First-principles data

Formula	Symmetry	Case	Theory	Remark	Result
amorphous In-Zn-O with In:Zn = 2:1	-	O atom (bonded to 4 In; 3.50 Å from the defect) at interstitial H (charge -1; as a hydroxyl; nearest metals In at 2.4 Å, In at 2.5 Å, Zn at 2.6 Å, In at 2.7 Å and In at 2.8 Å)	r²SCAN	not checked against measurements; a learned potential made the glass; it may ionize in a larger cell; metals trap two of the electrons, and in HSE06 such forms are almost never as stable as charge +1; includes a lasting rearrangement of the glass; without the cell's charged background, about 0.2 eV higher per unit of positive charge; with the core hole its sign may differ	initial-state O 1s binding-energy shift (relative to its element's mean in the defect-free film) 0.16 eV; initial-state O 1s binding-energy shift (relative to the same atom without the defect) 0.35 eV
gas-phase dissociative ionization e⁻ + SiEt(OMe)3 → Si(OMe)3⁺ + C2H5 + 2 e⁻	-	-	CCSD(T)//ωB97X-D3(BJ)	not checked against measurements	thermochemical threshold energy at 0 K 10.02 eV
ZrHfO4	#7	carbon dopant on an oxygen site next to a nitrogen dopant on an oxygen site, polar orthorhombic, alternating Hf and Zr (001) layers, 0 charge state, spin 1/2, occupying the O site coordinated by 2 Hf and 2 Zr (average distance 2.19 Å) and the O site coordinated by 2 Hf and 2 Zr (average distance 2.19 Å), near-C1 point symmetry	HSE	-	net spin on all the C atoms 0.54 electrons; net spin on all the Hf atoms 0.16 electrons; net spin on all the N atoms 0.16 electrons; net spin on all the O atoms 0.14 electrons; net spin on all the Zr atoms 0.01 electrons
O-precovered Ru(0001) (0.25 ML, hcp sites, 2×2)	-	C atom (in C8H20N2Si; bonded to N and 3 C; C-N 1.47 Å, C-C 1.53 Å) of reacted SiH2(NHtBu)2 (split into C8H20N2Si (on O and Ru) and 2 × H (on Ru)), areal coverage of 0.57 per square nanometer	PBEsol ΔSCF on r2SCAN+rVV10 geometries	not checked against measurements; other products may be lower	core-level C 1s binding-energy shift (relative to C bonded to N and 3 C in gaseous SiH2(NHtBu)2, after adding the adsorbate-free surface's work function) -0.35 eV
bare Ge(100)-p(2×2), buckled-dimer reconstruction	-	reaction AlMe2* → AlMe* + Me* (further dissociation; following AlMe3 → AlMe2* + Me*; the grafted Al is bonded to two Ge of the surface), lateral cell area of 1.28 nm²	rev-vdW-DF2//r2SCAN+rVV10	not checked against measurements	reaction energy -0.11 eV; reaction energy (to the product, at the best site found) -0.38 eV
zinc-blende SiC	-	magnesium dopant on a carbon site, +4 charge state, Mg relaxes to an interstitial-like position next to the vacated site	r2SCAN + T-matrix	not checked against measurements; the defect's scattering is probably a little low; a charged defect's resonance can depend on the cell's size	lowest resonant phonon-scattering frequency (sharp or broad, from the scattering phase shifts) 4.4 THz
amorphous In-Ga-O with In:Ga = 1:5	-	Ga atom (neighbours O at 1.80, 1.84, 1.90 and 2.11 Å; nearest metal Ga at 2.96 Å; 1.79 Å from the defect) at an O vacancy (charge +2; the missing O was bonded to 3 Ga; nearest metals Ga at 1.8 Å, Ga at 1.9 Å, Ga at 3.3 Å, Ga at 3.5 Å and Ga at 3.6 Å)	HSE06 on r2SCAN geometries	such values missed their lab check; a learned potential made the glass; includes a lasting rearrangement of the glass	quadrupole coupling C_Q of ⁷¹Ga 49.0 MHz; field-gradient asymmetry η 0.71
aqueous cleavage of the Si-O bond of Si(OH)F2-OH by two HF	-	associative reaction path, 1 M etchant as a preformed complex, 3 added explicit waters	PBE0-D3(BJ)/SMD//B3LYP-D4	this method missed its lab check; in ωB97M-V/SMD it lies below a neighboring minimum, so is no barrier from that side	Gibbs energy of the second transition state relative to the separated reactants (H transfer, 25 °C) 9.2 kJ/mol
RuTi	Pm-3m	Ta migration by the vacancy mechanism, on Ti's site, paired with a vacancy of Ti	r²SCAN	-	Bader charge of Ta (at the transition state) 1.18 e; magnetic moment of Ta (at the transition state) 0 μB; relaxation volume (at the transition state) 1.7 Å³; shortest Ta-Ru distance (at the transition state) 2.41 Å
an O vacancy with added NH near the interface of monoclinic HfO2(001) on amorphous SiO2	-	0.2 Å into the monoclinic HfO2 from interface 1	HSE	one site in one model; shallow levels aren't counted	stable charge with the Fermi level at the VBM of monoclinic HfO2 2 e; stable charge with the Fermi level at the CBM of monoclinic HfO2 0.00 e
monoclinic Ga2O3	-	aluminum dopant on a gallium site next to a lithium dopant on a gallium site, charge 0, spin 1, on the Ga site with 4 O at a mean 1.84 Å and the Ga site with 6 O at a mean 2.00 Å, about C1 symmetry, nucleus: O with 3 Ga at 1.85 to 2.00 Å, 2.49 Å from the atom with the most spin	DD-PBE0 on HSE06 geometries	-	isotropic ¹⁷O hyperfine coupling a -16.5 MHz; axial ¹⁷O hyperfine coupling b (A∥ = a + 2b) -10.8 MHz; quadrupole coupling eQVzz/h of ¹⁷O 3.65 MHz; net spin on the atom (in its Voronoi cell) 0.121 electrons
Si	-	substitutional gold atom next to a substitutional germanium atom, spin magnetic moments of 2 and 3 μB in charge states +1 and 0, respectively	DD-r2SCAN	the spin is unsure; the carrier changes its orbital on the way; such barriers missed their lab check, and real ones can be far lower	Marcus capture barrier (electron capture at charge +1) 2.12 eV; Marcus capture barrier (hole capture at charge 0) 0.05 eV
amorphous InGaZnO4 with 6.9 OH per nm²	-	N atom (in C4H13N2OSn; bonded to 2 C and Sn, and to Ga of the surface) of the adsorbed product of the step O-Sn(NMe2)3* + H2O → O-Sn(NMe2)2(OH)* + HNMe2 (earlier: Sn(NMe2)4 binds at O-H and loses NMe2 as HNMe2), coverage 0.86 per nm²	r2SCAN ΔSCF on r2SCAN+rVV10 geometries	not checked against measurements; one small patch, and a learned potential made the glass; the surface is metastable, as it has a lower form; the product may have lower forms	core-level N 1s binding-energy shift (relative to N bonded to 2 C and Sn in gaseous Sn(NMe2)4) -0.05 eV; initial-state part of the N 1s shift (relative to N bonded to 2 C and Sn in gaseous Sn(NMe2)4) 0.93 eV; final-state (screening) part of the N 1s shift (relative to N bonded to 2 C and Sn in gaseous Sn(NMe2)4) -0.98 eV
clean AlSb(110)	-	reaction PH2C(CH3)3(g) → PHC(CH3)3* + H* (dissociative adsorption; PHC(CH3)3 goes to the Al atom and H to the Sb atom) at two bonded surface atoms (bare Al and bare Sb), 1.61 nm² cell	r2SCAN+rVV10	-	zero-point correction to the activation barrier (from the adsorbed state) -0.13 eV; zero-point correction to the transition-state energy (relative to the separated reactants) -0.10 eV; zero-point correction to the adsorption energy before reaction 0.03 eV; zero-point correction to the reaction energy (from the separated reactants to the product) -0.05 eV
Nb2N	#162	bound Cl–vacancy pair, with the vacancy on the N site,, most stable of the nonequivalent N vacancy sites	r²SCAN	not checked against measurements; the lowest interstitial has a host atom off its site, which may take a high barrier to reach; in the undisturbed crystal it would dissolve less, bind to vacancies more strongly and perhaps move faster	log10 of the vacancies per host atom needed to trap half of the Cl (100 °C) -30.9; log10 of the vacancies per host atom needed to trap half of the Cl (400 °C) -17.1; log10 of the vacancies per host atom needed to trap half of the Cl (800 °C) -10.6
pristine Cu2O(111) after adsorption of 7.3 HCl/nm²	-	A = 1.24 nm² per surface cell	r2SCAN+rVV10	a rebuilt layer, which a real surface needn't reach	mean Bader charge before the modification (lifted surface Cu bonded to 3 Cl of the added atoms) 0.63 e; mean Bader charge after the modification (lifted surface Cu bonded to 3 Cl of the added atoms) 0.55 e; mean length of the intact back bonds to Cu before the modification (lifted surface Cu bonded to 3 Cl of the added atoms) 2.703 Å; mean length of the intact back bonds to Cu after the modification (lifted surface Cu bonded to 3 Cl of the added atoms) 2.802 Å
amorphous oxide with a metal composition of In:Ga:Zn = 10:1:1	-	O atom (bonded to 2 In and 1 Ga; 2.61 Å from the defect) at interstitial H (charge -1; as H on metal; nearest metals In at 1.8 Å, Zn at 2.2 Å, In at 2.8 Å, In at 3.2 Å and In at 3.2 Å)	r²SCAN	such values missed their lab check; a learned potential made the glass; usually not the lowest form at this charge; includes a lasting rearrangement of the glass	quadrupole coupling C_Q of ¹⁷O 5.07 MHz; field-gradient asymmetry η 0.02
CdTe	#216	sodium on the cadmium site at the undissociated screw dislocation, Burgers vector 1/2⟨110⟩, line along ⟨110⟩, core structure: shuffle set, in the middle of a six-membered ring, one defect per 18.5 Å of line	HSE06 on r2SCAN geometries	not checked against measurements	most stable charge state (at the core, Fermi level at mid-gap) -1 e; most stable charge state (in the bulk, Fermi level at mid-gap) -1 e; transition level above the bulk valence band (+1/-1, at the core) 0.57 eV
W-substituted cubic SrTiO3 (Pm-3m) ([W] = 2.1×10²¹ cm⁻³, 12.5% of Ti sites)	-	periodic neutral impurities, r2SCAN lattice of the undoped host, spin-orbit coupling neglected	r²SCAN	the same calculation in HSE06 missed its lab check	theoretical change in the band gap (undoped host with as many electrons in jellium) 0.352 eV; optical effective mass (undoped host with as many electrons in jellium) 0.859 m_e; unscreened plasma energy (undoped host with as many electrons in jellium) 2.59 eV
amorphous Ga-Zn oxide (Ga:Zn = 1:2)	-	O atom (bonded to 2 Ga and 1 Zn; 3.51 Å from the defect) at an O vacancy (charge 0; the missing O was bonded to 3 Ga and 1 Zn; nearest metals Ga at 1.6 Å, Ga at 1.7 Å, Ga at 2.1 Å, Zn at 2.4 Å and Ga at 3.1 Å)	r²SCAN	not checked against measurements; a learned potential made the glass; with the core hole its sign may differ	initial-state O 1s binding-energy shift (relative to its element's mean in the defect-free film) 0.62 eV; initial-state O 1s binding-energy shift (relative to the same atom without the defect) 0.17 eV
missing N atom near the interface of an Al2SiO5 film on GaN(0001)	-	1.5 Å deep in GaN from interface 1, the Ga-polar (0001) face of GaN in contact with Al2SiO5, 4-fold Ga coordinated	HSE	one site in one model; a charge may be bound only by the small cell; this method missed its lab check	isotropic Ga-69 hyperfine coupling of the atom with the most spin (charge state -2) 1932.7 MHz
α-cristobalite SiO2(101) surface with 4.9 single silanol groups/nm²	-	reaction O-SiH3* + OH → O-SiH2* + H2O (hydrogen abstraction by a radical; following O-H* + SiH3(NiPr2) → O-SiH3* + HNiPr2; the grafted Si is bonded to one O of the surface), lateral cell size 1.63 nm²	r2SCAN+rVV10	-	zero-point correction to the reaction energy (from the separated reactants to the separated products) 0.07 eV
reaction Ir(cod)(Cp)* → Ir(cyclo[CCH2CH2CHCHCH2CH2CH])(Cp)* + H* on Ir(211) precovered with 7.7 NH per nm²	-	1.82 nm² cell, cod: 1,5-cyclooctadiene	RPBE//rev-vdW-DF2	any barrier to entering the layer is left out; the top lies below the separated reactants or products	energy of the transition state relative to the gas-phase reactant 2.09 eV
Ga7AlAs8	F-43m	Ir on Ga's site, an ordered alloy, on the 4a site with 4 As neighbours at a mean 2.46 Å	G0W0@r2SCAN + r2SCAN relaxation energies	spin-orbit coupling matters here, and is left out; less sure for a partly filled d or f shell; not converged with the cell's size; not checked against measurements	transition level above valence band (+1/0) 0.74 eV; transition level above valence band (0/-1) 1.10 eV